| formula | space group | method | result |
|---|---|---|---|
| Ga3Y2LaN6 | C2 | HSE06 | theoretical density 5.969 g/cm3; nearest-neighbor distance averaged over all atoms 2.018 Å; lattice parameter along the a axis 9.657 Å; length of lattice vector b 5.466 Å; unit-cell parameter c 6.430 Å; ∠(a, c) of the conventional cell 90.32 ° |
| Pt2Mo3Nb3 | R32 | r²SCAN | theoretical density 12.11 g/cm3; nearest-neighbor distance averaged over all atoms 2.608 Å; lattice parameter along the a axis 7.170 Å; unit-cell parameter c 8.842 Å; average nearest-neighbor distance around Mo (CN = 14) 2.951 Å; average nearest-neighbor distance around Nb (CN = 14) 2.958 Å |
| OsRu2Zn3F18 | P3 | PBEsol | theoretical density 5.000 g/cm3; nearest-neighbor distance averaged over all atoms 1.911 Å; lattice parameter along the a axis 5.140 Å; unit-cell parameter c 13.51 Å; average nearest-neighbor distance around Os (CN = 6) 1.941 Å; average nearest-neighbor distance around Ru (CN = 6) 1.924 Å |
| Au8AgCuBa4Sb6 | I-42m | r²SCAN | theoretical density 9.819 g/cm3; nearest-neighbor distance averaged over all atoms 2.916 Å; lattice parameter along the a axis 6.803 Å; unit-cell parameter c 22.12 Å; average nearest-neighbor distance around Ag (CN = 4) 2.837 Å; average nearest-neighbor distance around Cu (CN = 4) 2.648 Å |
| V2CoSe4 | C2/m | r²SCAN | theoretical density 6.727 g/cm3; nearest-neighbor distance averaged over all atoms 2.415 Å; average nearest-neighbor distance around Co (CN = 6) 2.441 Å |
| Ta3TiRu2Rh2Co4Al4 | Fmm2 | PBEsol | theoretical density 10.29 g/cm3; nearest-neighbor distance averaged over all atoms 2.590 Å; lattice parameter along the a axis 8.463 Å; length of lattice vector b 8.464 Å; unit-cell parameter c 12.09 Å; average nearest-neighbor distance around Ti (CN = 8) 2.590 Å |
| ZnCdMgTe3 | C2 | PBEsol | theoretical density 5.095 g/cm3; nearest-neighbor distance averaged over all atoms 2.719 Å; average nearest-neighbor distance around Cd (CN = 4) 2.799 Å |
| TiNbNi2 | Imma | r²SCAN | theoretical density 7.746 g/cm3; nearest-neighbor distance averaged over all atoms 2.533 Å; lattice parameter along the a axis 4.379 Å; length of lattice vector b 4.385 Å; unit-cell parameter c 11.53 Å; average nearest-neighbor distance around Ti (CN = 14) 2.839 Å |
| Mg4Te3SO16 | P-43m | r²SCAN | theoretical density 2.178 g/cm3; nearest-neighbor distance averaged over all atoms 1.744 Å; lattice parameter along the a axis 8.367 Å; average nearest-neighbor distance around S (CN = 4) 1.466 Å; average nearest-neighbor distance around Te (CN = 4) 1.793 Å |
| Ta3Si2 | P4/mbm | r²SCAN | theoretical density 12.71 g/cm3; nearest-neighbor distance averaged over all atoms 2.530 Å; lattice parameter along the a axis 6.682 Å; unit-cell parameter c 3.505 Å; average nearest-neighbor distance around Ta (CN = 4) 2.629 Å |
| Sn4GeSiC2 | Pm | r²SCAN | theoretical density 5.534 g/cm3; nearest-neighbor distance averaged over all atoms 2.138 Å; lattice parameter along the a axis 6.448 Å; length of lattice vector b 3.933 Å; unit-cell parameter c 7.095 Å; ∠(a, c) of the conventional cell 90.82 ° |
| Pt4Pd4SiGe3 | I4mm | PBEsol | theoretical density 13.06 g/cm3; nearest-neighbor distance averaged over all atoms 2.393 Å; lattice parameter along the a axis 5.395 Å; unit-cell parameter c 12.68 Å; average nearest-neighbor distance around Ge (CN = 9) 2.630 Å; average nearest-neighbor distance around Si (CN = 9) 2.590 Å |